Relaxed structures from a DFT study of interstitial Mn at the Frank partial of interstitial type in Si (Fd-3m)

They can include metastable forms and reference structures, such as a clean host or a free molecule. Learned potentials proposed many of the starting structures, and made any amorphous part.

The defect in the dipole's cell (MnSi624, charge +2, net moment 5 μB), relaxed in r2SCAN:
625
Lattice="20.0514 -20.3168 -0.0005 20.2121 20.3168 -0.0013 0 0 15.3992" pbc="T T T"
Si 25.362 -12.391 0.02
Si 18.654 -9.752 0.017
Si 14.119 -9.158 0
Si 20.902 -9.006 0.039
Si 14.135 -6.766 0.041
Si 25.549 6.788 0.035
Si 18.793 9.022 0.038
Si 25.572 9.18 0.002
Si 21.041 9.772 0.017
Si 14.334 12.401 0.019
Si 25.374 -10.048 0.058
Si 27.658 -9.519 0.102
Si 27.652 -7.137 0.117
Si 20.922 -6.656 0.078
Si 29.917 -6.558 0.129
Si 23.201 -5.97 0.098
Si 16.37 -5.895 0.066
Si 23.24 -3.594 0.138
Si 16.381 -3.515 0.117
Si 11.799 -2.81 0.119
Si 18.659 -2.736 0.127
Si 21.028 2.75 0.127
Si 27.886 2.817 0.116
Si 23.306 3.532 0.113
Si 16.449 3.606 0.139
Si 23.317 5.911 0.065
Si 16.491 5.982 0.099
Si 9.777 6.562 0.131
Si 18.769 6.671 0.078
Si 12.04 7.144 0.118
Si 12.036 9.527 0.102
Si 14.32 10.057 0.058
Si 29.933 -4.161 0.172
Si 25.526 -2.888 0.164
Si 18.706 -0.364 0.19
Si 20.981 0.378 0.189
Si 14.163 2.897 0.166
Si 9.759 4.165 0.176
Si 25.51 -0.467 0.274
Si 14.174 0.475 0.278
Si 11.914 -0.293 0.424
Si 27.77 0.299 0.419
Si 8.304 -1.341 1.473
Si 31.376 1.329 1.473
Si 6.016 -1.139 1.598
Si 33.667 1.147 1.595
Si 35.846 -1.946 1.737
Si 33.733 -1.118 1.655
Si 5.959 1.123 1.657
Si 3.85 1.955 1.739
Si 37.82 1.976 1.731
Si 22.092 18.347 1.732
Si 19.945 19.156 1.749
Si 19.757 -19.15 1.751
Si 17.575 -16.001 1.835
Si 6.386 -4.769 1.84
Si 8.504 -3.638 1.839
Si 31.169 3.624 1.814
Si 33.368 4.755 1.756
Si 22.131 16.006 1.835
Si 24.124 -16.062 1.869
Si 19.768 -15.2 1.856
Si 26.444 -13.251 1.944
Si 13.091 -13.196 1.851
Si 19.762 -12.869 1.896
Si 15.28 -12.221 1.894
Si 21.996 -12.141 1.919
Si 15.278 -9.862 1.921
Si 10.798 -9.571 1.877
Si 17.509 -9.012 1.946
Si 10.856 -7.187 1.888
Si 33.329 -4.733 1.896
Si 35.623 -4.247 1.868
Si 6.367 4.74 1.898
Si 28.811 7.219 1.856
Si 22.188 9.032 1.945
Si 28.875 9.598 1.889
Si 24.415 9.889 1.923
Si 17.703 12.156 1.919
Si 24.427 12.246 1.886
Si 19.937 12.884 1.897
Si 26.61 13.222 1.865
Si 13.25 13.258 1.944
Si 19.936 15.214 1.853
Si 28.74 -10.439 2.03
Si 22.013 -9.806 1.96
Si 24.289 -9.181 1.985
Si 30.999 -7.492 2.039
Si 24.306 -6.818 2.02
Si 17.52 -6.65 1.987
Si 26.586 -6.203 2.045
Si 12.979 -6.025 1.968
Si 19.782 -5.879 2.006
Si 12.967 -3.589 2.034
Si 19.81 -3.516 2.048
Si 15.227 -2.733 2.049
Si 24.452 2.743 2.047
Si 19.878 3.531 2.048
Si 26.712 3.607 2.022
Si 19.909 5.894 2.006
Si 26.697 6.044 1.968
Si 13.106 6.21 2.047
Si 22.169 6.671 1.986
Si 15.385 6.829 2.021
Si 8.696 7.498 2.041
Si 15.407 9.192 1.985
Si 17.681 9.821 1.961
Si 10.954 10.445 2.03
Si 26.618 -3.796 2.079
Si 28.898 -3.162 2.131
Si 22.097 -2.788 2.066
Si 22.116 -0.413 2.122
Si 17.568 0.424 2.123
Si 17.591 2.8 2.067
Si 10.792 3.158 2.135
Si 13.07 3.802 2.082
Si 15.302 -0.337 2.176
Si 24.382 0.348 2.171
Si 28.801 -0.724 2.415
Si 10.879 0.72 2.423
Si 8.831 -0.071 3.336
Si 30.852 0.056 3.332
Si 5.04 -1.929 3.545
Si 34.657 1.917 3.541
Si 32.535 -1.593 3.575
Si 2.885 -1.161 3.647
Si 36.82 1.167 3.647
Si 7.158 1.594 3.576
Si 20.767 -18.344 3.68
Si 36.845 -1.147 3.661
Si 2.852 1.152 3.664
Si 18.933 18.353 3.679
Si 20.842 -16.002 3.775
Si 23.057 -15.261 3.797
Si 16.496 -15.211 3.769
Si 16.448 -12.893 3.81
Si 23.083 -12.948 3.842
Si 18.661 -12.09 3.827
Si 11.963 -10.147 3.819
Si 9.703 -6.541 3.803
Si 5.182 -4.218 3.756
Si 9.728 -4.149 3.787
Si 32.246 -3.88 3.819
Si 7.448 3.88 3.82
Si 29.881 4.137 3.779
Si 34.558 4.205 3.755
Mn 32.123 5.318 3.783
Si 29.911 6.592 3.801
Si 32.123 7.809 3.796
Si 27.728 10.251 3.815
Si 21.047 12.112 3.825
Si 27.781 12.616 3.795
Si 23.26 12.919 3.807
Si 16.612 12.96 3.841
Si 23.226 15.241 3.765
Si 16.643 15.275 3.797
Si 18.859 16.011 3.774
Si 25.362 -12.391 3.87
Si 25.374 -10.048 3.908
Si 18.655 -9.751 3.868
Si 14.144 -9.139 3.854
Si 20.904 -9.006 3.889
Si 14.14 -6.75 3.893
Si 20.922 -6.656 3.928
Si 23.201 -5.971 3.949
Si 16.376 -5.889 3.917
Si 23.317 5.912 3.915
Si 16.49 5.982 3.949
Si 18.768 6.671 3.928
Si 25.549 6.79 3.891
Si 18.793 9.022 3.888
Si 25.569 9.181 3.852
Si 21.041 9.771 3.867
Si 14.32 10.058 3.908
Si 14.334 12.401 3.87
Si 27.658 -9.519 3.952
Si 27.652 -7.137 3.968
Si 29.917 -6.559 3.979
Si 29.933 -4.161 4.024
Si 23.237 -3.596 3.988
Si 16.383 -3.51 3.967
Si 25.524 -2.894 4.015
Si 11.799 -2.81 3.969
Si 18.66 -2.734 3.977
Si 18.706 -0.363 4.041
Si 20.981 0.379 4.04
Si 21.028 2.75 3.977
Si 27.823 2.774 3.973
Si 14.163 2.897 4.016
Si 23.305 3.532 3.966
Si 16.448 3.606 3.989
Si 9.759 4.165 4.026
Si 9.777 6.563 3.981
Si 12.04 7.144 3.969
Si 12.036 9.527 3.952
Si 25.499 -0.474 4.125
Si 14.173 0.475 4.128
Si 11.913 -0.293 4.274
Si 27.765 0.268 4.275
Si 8.304 -1.341 5.322
Si 31.372 1.334 5.308
Si 6.016 -1.139 5.448
Si 33.663 1.152 5.448
Si 33.731 -1.115 5.505
Si 5.959 1.123 5.506
Si 19.757 -19.149 5.6
Si 35.844 -1.942 5.588
Si 3.85 1.955 5.589
Si 37.821 1.976 5.583
Si 22.092 18.347 5.581
Si 19.945 19.156 5.599
Si 24.124 -16.062 5.72
Si 17.576 -16.001 5.688
Si 19.769 -15.2 5.704
Si 13.094 -13.196 5.734
Si 19.762 -12.869 5.75
Si 15.281 -12.22 5.734
Si 10.856 -7.186 5.738
Si 6.386 -4.769 5.69
Si 33.329 -4.732 5.748
Si 35.622 -4.244 5.718
Si 8.504 -3.637 5.689
Si 31.173 3.622 5.703
Si 6.367 4.74 5.748
Si 28.875 9.599 5.739
Si 24.427 12.246 5.736
Si 19.937 12.884 5.746
Si 26.61 13.222 5.716
Si 19.936 15.215 5.703
Si 22.13 16.006 5.685
Si 26.445 -13.251 5.795
Si 21.996 -12.141 5.77
Si 15.279 -9.862 5.781
Si 22.013 -9.806 5.811
Si 10.797 -9.57 5.757
Si 24.289 -9.181 5.835
Si 17.51 -9.012 5.798
Si 17.52 -6.65 5.839
Si 12.979 -6.025 5.823
Si 33.375 4.75 5.781
Si 26.696 6.044 5.821
Si 22.169 6.671 5.837
Si 28.811 7.219 5.766
Si 22.188 9.032 5.795
Si 15.407 9.192 5.835
Si 17.681 9.82 5.81
Si 24.415 9.889 5.774
Si 17.703 12.156 5.768
Si 13.25 13.258 5.795
Si 28.74 -10.439 5.88
Si 30.999 -7.492 5.89
Si 24.306 -6.818 5.871
Si 26.586 -6.203 5.896
Si 19.783 -5.879 5.857
Si 26.618 -3.796 5.931
Si 12.967 -3.589 5.885
Si 19.81 -3.516 5.899
Si 22.098 -2.788 5.917
Si 15.227 -2.733 5.9
Si 24.452 2.743 5.899
Si 17.591 2.8 5.917
Si 19.878 3.531 5.898
Si 26.71 3.607 5.897
Si 13.07 3.802 5.932
Si 19.908 5.894 5.856
Si 13.106 6.21 5.897
Si 15.385 6.829 5.871
Si 8.696 7.498 5.891
Si 10.954 10.445 5.88
Si 28.898 -3.159 5.984
Si 22.117 -0.412 5.973
Si 15.302 -0.337 6.026
Si 24.383 0.348 6.027
Si 17.568 0.424 5.973
Si 10.792 3.158 5.985
Si 28.806 -0.723 6.276
Si 10.878 0.72 6.273
Si 8.83 -0.071 7.186
Si 30.851 0.082 7.188
Si 5.039 -1.929 7.394
Si 32.529 -1.582 7.425
Si 7.157 1.594 7.426
Si 34.655 1.916 7.397
Si 20.766 -18.343 7.531
Si 2.884 -1.161 7.497
Si 36.846 -1.148 7.512
Si 2.852 1.152 7.513
Si 36.817 1.166 7.497
Si 18.933 18.352 7.528
Si 20.839 -16.002 7.626
Si 23.055 -15.262 7.647
Si 16.501 -15.215 7.621
Si 5.182 -4.219 7.606
Si 9.728 -4.149 7.637
Si 29.951 4.175 7.647
Si 27.782 12.615 7.644
Si 23.226 15.24 7.615
Si 16.643 15.274 7.646
Si 18.86 16.01 7.624
Si 16.436 -12.896 7.665
Si 23.083 -12.948 7.692
Si 25.362 -12.391 7.72
Si 18.652 -12.092 7.676
Si 11.961 -10.229 7.67
Si 18.654 -9.752 7.72
Si 14.119 -9.158 7.707
Si 20.903 -9.006 7.739
Si 14.135 -6.766 7.744
Si 9.704 -6.541 7.655
Si 32.244 -3.872 7.667
Si 7.448 3.88 7.67
Si 34.567 4.201 7.689
Si 29.983 6.56 7.661
Si 25.549 6.788 7.745
Si 32.113 7.719 7.654
Si 18.793 9.022 7.738
Si 25.572 9.18 7.701
Si 21.041 9.772 7.717
Si 27.731 10.251 7.67
Si 21.048 12.112 7.675
Si 14.334 12.401 7.72
Si 23.26 12.919 7.657
Si 16.613 12.96 7.69
Si 25.374 -10.048 7.758
Si 27.659 -9.519 7.802
Si 27.653 -7.136 7.818
Si 20.922 -6.656 7.779
Si 29.917 -6.558 7.83
Si 23.201 -5.97 7.799
Si 16.37 -5.895 7.768
Si 23.24 -3.594 7.839
Si 16.381 -3.515 7.817
Si 11.799 -2.809 7.82
Si 18.659 -2.736 7.828
Si 21.028 2.75 7.827
Si 27.887 2.816 7.821
Si 23.305 3.532 7.819
Si 16.448 3.606 7.839
Si 23.317 5.911 7.766
Si 16.491 5.982 7.799
Si 9.777 6.562 7.831
Si 18.769 6.671 7.778
Si 12.04 7.145 7.818
Si 12.036 9.527 7.802
Si 14.32 10.057 7.758
Si 29.933 -4.16 7.875
Si 25.527 -2.888 7.866
Si 18.706 -0.364 7.891
Si 20.981 0.378 7.891
Si 14.163 2.897 7.866
Si 9.759 4.165 7.876
Si 25.512 -0.467 7.978
Si 14.174 0.475 7.978
Si 11.914 -0.293 8.124
Si 27.773 0.298 8.124
Si 8.303 -1.342 9.172
Si 31.382 1.349 9.174
Si 6.015 -1.14 9.298
Si 33.668 1.145 9.304
Si 19.753 -19.149 9.45
Si 35.843 -1.946 9.437
Si 33.732 -1.118 9.355
Si 5.958 1.122 9.356
Si 3.848 1.954 9.44
Si 37.818 1.979 9.434
Si 22.091 18.347 9.431
Si 19.943 19.157 9.449
Si 17.578 -15.997 9.545
Si 6.386 -4.769 9.54
Si 8.504 -3.639 9.54
Si 31.183 3.642 9.541
Si 22.13 16.006 9.535
Si 24.123 -16.063 9.569
Si 19.769 -15.2 9.556
Si 26.444 -13.252 9.645
Si 13.087 -13.201 9.572
Si 19.759 -12.869 9.599
Si 15.268 -12.223 9.592
Si 21.994 -12.141 9.619
Si 15.277 -9.867 9.628
Si 10.805 -9.576 9.592
Si 17.505 -9.012 9.647
Si 10.857 -7.195 9.586
Si 33.328 -4.73 9.595
Si 35.623 -4.247 9.568
Si 6.366 4.739 9.598
Si 33.291 4.79 9.561
Si 28.827 7.215 9.592
Si 22.189 9.032 9.645
Si 28.883 9.593 9.59
Si 24.416 9.889 9.624
Si 17.703 12.156 9.618
Si 24.428 12.246 9.586
Si 19.937 12.884 9.596
Si 26.61 13.222 9.566
Si 13.249 13.26 9.643
Si 19.936 15.214 9.553
Si 28.74 -10.439 9.73
Si 22.013 -9.806 9.661
Si 24.288 -9.181 9.685
Si 30.999 -7.491 9.74
Si 24.306 -6.818 9.721
Si 17.52 -6.651 9.688
Si 26.586 -6.202 9.746
Si 12.977 -6.029 9.671
Si 19.782 -5.879 9.707
Si 12.967 -3.592 9.734
Si 19.811 -3.516 9.748
Si 15.226 -2.734 9.749
Si 24.462 2.746 9.747
Si 19.878 3.531 9.748
Si 26.721 3.609 9.735
Si 19.909 5.894 9.706
Si 26.71 6.045 9.669
Si 13.106 6.21 9.746
Si 22.17 6.67 9.687
Si 15.385 6.829 9.721
Si 8.695 7.498 9.741
Si 15.407 9.192 9.685
Si 17.681 9.821 9.66
Si 10.954 10.446 9.73
Si 26.619 -3.795 9.781
Si 28.897 -3.154 9.833
Si 22.098 -2.787 9.766
Si 22.12 -0.411 9.822
Si 17.568 0.424 9.823
Si 17.591 2.8 9.767
Si 10.792 3.158 9.835
Si 13.07 3.802 9.782
Si 15.302 -0.338 9.876
Si 24.386 0.351 9.875
Si 28.807 -0.716 10.122
Si 10.878 0.719 10.123
Si 8.829 -0.072 11.035
Si 30.854 0.075 11.034
Si 5.039 -1.93 11.245
Si 34.657 1.938 11.243
Si 32.529 -1.588 11.274
Si 2.884 -1.161 11.347
Si 36.811 1.168 11.346
Si 7.157 1.594 11.276
Si 20.764 -18.344 11.38
Si 36.844 -1.145 11.361
Si 2.85 1.152 11.364
Si 18.931 18.353 11.378
Si 20.842 -16.002 11.475
Si 23.057 -15.262 11.497
Si 16.473 -15.221 11.467
Si 16.438 -12.901 11.509
Si 23.081 -12.948 11.542
Si 18.65 -12.093 11.527
Si 11.956 -10.229 11.517
Si 9.706 -6.545 11.503
Si 5.182 -4.219 11.456
Si 9.729 -4.153 11.487
Si 32.244 -3.875 11.518
Si 7.447 3.88 11.519
Si 29.953 4.168 11.484
Si 34.521 4.227 11.456
Si 29.983 6.557 11.501
Si 32.115 7.725 11.495
Si 27.733 10.25 11.515
Si 21.048 12.111 11.525
Si 27.783 12.613 11.494
Si 23.26 12.919 11.507
Si 16.613 12.959 11.54
Si 23.226 15.24 11.465
Si 16.644 15.273 11.496
Si 18.86 16.011 11.473
Si 25.36 -12.391 11.57
Si 25.374 -10.048 11.608
Si 18.653 -9.753 11.568
Si 14.116 -9.159 11.553
Si 20.901 -9.006 11.589
Si 14.134 -6.768 11.592
Si 20.922 -6.656 11.628
Si 23.201 -5.969 11.648
Si 16.369 -5.895 11.616
Si 23.321 5.912 11.615
Si 16.49 5.982 11.649
Si 18.768 6.671 11.627
Si 25.553 6.788 11.59
Si 18.794 9.022 11.588
Si 25.574 9.18 11.551
Si 21.041 9.771 11.567
Si 14.319 10.058 11.607
Si 14.334 12.402 11.569
Si 27.658 -9.519 11.651
Si 27.652 -7.137 11.667
Si 29.916 -6.557 11.679
Si 29.933 -4.159 11.723
Si 23.241 -3.594 11.688
Si 16.381 -3.515 11.667
Si 25.527 -2.887 11.714
Si 11.799 -2.811 11.669
Si 18.659 -2.736 11.677
Si 18.707 -0.364 11.74
Si 20.982 0.379 11.74
Si 21.031 2.75 11.676
Si 27.888 2.82 11.667
Si 14.163 2.896 11.716
Si 23.309 3.532 11.666
Si 16.448 3.606 11.689
Si 9.758 4.165 11.726
Si 9.777 6.562 11.681
Si 12.04 7.144 11.668
Si 12.036 9.527 11.651
Si 25.514 -0.465 11.825
Si 14.174 0.475 11.828
Si 11.914 -0.294 11.974
Si 27.773 0.304 11.97
Si 8.304 -1.342 13.022
Si 31.383 1.348 13.017
Si 6.016 -1.14 13.147
Si 33.669 1.142 13.138
Si 33.733 -1.119 13.203
Si 5.958 1.122 13.206
Si 19.753 -19.149 13.301
Si 35.844 -1.947 13.286
Si 3.849 1.954 13.289
Si 37.817 1.978 13.281
Si 22.091 18.347 13.281
Si 19.944 19.156 13.298
Si 24.123 -16.063 13.42
Si 17.576 -15.997 13.378
Si 19.768 -15.2 13.403
Si 13.086 -13.202 13.411
Si 19.758 -12.869 13.447
Si 15.267 -12.223 13.435
Si 10.805 -9.576 13.44
Si 10.857 -7.196 13.438
Si 6.386 -4.769 13.39
Si 33.329 -4.731 13.446
Si 35.624 -4.248 13.417
Si 8.505 -3.639 13.388
Si 31.184 3.641 13.38
Si 6.366 4.739 13.448
Si 33.291 4.791 13.37
Si 28.827 7.216 13.428
Si 28.882 9.593 13.438
Si 24.428 12.246 13.436
Si 19.937 12.883 13.446
Si 26.611 13.222 13.414
Si 19.936 15.214 13.402
Si 22.131 16.006 13.384
Si 26.444 -13.251 13.494
Si 21.993 -12.141 13.47
Si 15.276 -9.867 13.473
Si 22.013 -9.806 13.51
Si 24.288 -9.181 13.534
Si 17.505 -9.013 13.495
Si 17.519 -6.652 13.537
Si 12.976 -6.029 13.519
Si 26.71 6.045 13.517
Si 22.17 6.67 13.535
Si 22.189 9.032 13.495
Si 15.407 9.193 13.534
Si 17.681 9.82 13.51
Si 24.416 9.889 13.472
Si 17.703 12.156 13.468
Si 13.249 13.259 13.494
Si 28.74 -10.439 13.58
Si 30.999 -7.492 13.589
Si 24.306 -6.818 13.57
Si 26.586 -6.202 13.595
Si 19.782 -5.879 13.556
Si 26.619 -3.794 13.629
Si 12.967 -3.592 13.584
Si 19.811 -3.516 13.597
Si 22.098 -2.787 13.615
Si 15.227 -2.734 13.598
Si 24.462 2.746 13.598
Si 17.591 2.8 13.616
Si 19.879 3.531 13.597
Si 26.721 3.609 13.58
Si 13.07 3.802 13.631
Si 19.909 5.895 13.555
Si 13.106 6.21 13.596
Si 15.385 6.829 13.57
Si 8.695 7.498 13.59
Si 10.954 10.445 13.58
Si 28.898 -3.154 13.682
Si 22.12 -0.411 13.671
Si 15.302 -0.338 13.725
Si 17.568 0.424 13.672
Si 24.385 0.351 13.722
Si 10.792 3.158 13.685
Si 28.805 -0.715 13.967
Si 10.878 0.72 13.972
Si 8.83 -0.072 14.884
Si 30.854 0.074 14.874
Si 5.039 -1.929 15.094
Si 32.531 -1.586 15.124
Si 7.158 1.594 15.125
Si 34.655 1.913 15.087
Si 20.765 -18.344 15.229
Si 2.884 -1.161 15.196
Si 36.847 -1.15 15.21
Si 2.851 1.152 15.213
Si 36.817 1.163 15.197
Si 34.565 4.207 15.225
Si 18.934 18.351 15.228
Si 20.839 -16.002 15.324
Si 23.055 -15.262 15.347
Si 16.5 -15.215 15.314
Si 5.182 -4.219 15.305
Si 9.729 -4.15 15.337
Si 29.95 4.175 15.319
Si 29.981 6.559 15.339
Si 32.111 7.718 15.335
Si 27.782 12.615 15.345
Si 23.226 15.24 15.315
Si 16.644 15.273 15.346
Si 18.86 16.01 15.323
Si 16.435 -12.896 15.354
Si 23.083 -12.948 15.39
Si 18.651 -12.092 15.377
Si 11.961 -10.23 15.365
Si 9.704 -6.542 15.35
Si 32.245 -3.875 15.368
Si 7.448 3.88 15.369
Si 27.731 10.251 15.36
Si 21.048 12.112 15.375
Si 23.26 12.919 15.356
Si 16.613 12.959 15.39
